Q: What does HSE06 on r2SCAN geometries give for an O atom (of a hydroxyl; neighbours Ga at 2.01 Å (which has 5 O), In at 2.18 Å (4 O); H at 0.986 Å; 0.99 Å from the defect) at interstitial H (charge -1; as a hydroxyl; nearest metals Zn at 2.3 Å, Ga at 2.3 Å, In at 2.6 Å, Ga at 2.7 Å and Ga at 3.2 Å) in amorphous InGaZnO4 (remark: such values missed their lab check; a learned potential made the glass; it may ionize in a larger cell; metals trap two of the electrons, and in HSE06 such forms are almost never as stable as charge +1; includes a lasting rearrangement of the glass)?
A: The quadrupole coupling C_Q of ¹⁷O is 6.52 MHz and the field-gradient asymmetry η is 0.42.